Calculated properties

When the Langmuir–Hinshelwood step Cl* + Si3H8* → SiH3SiH2SiH2* + HCl* over silicon-terminated C49-TiSi2(021) (a < c < b cell) is calculated with r2SCAN+rVV10//rev-vdW-DF2 (remark: the same calculation in rev-vdW-DF2 missed its lab check; an adsorbate has partly split), the activation barrier from the separately adsorbed reactants is 2.38 eV.